First-principles data

initially bare NiAl(110), after adsorbing 17.3 F per nm², 0.92 nm² cell | r2SCAN+rVV10 (remark: a rebuilt layer, which a real surface needn't reach; this method missed its lab check on level shifts) | change in work function from the unmodified surface 0.80 eV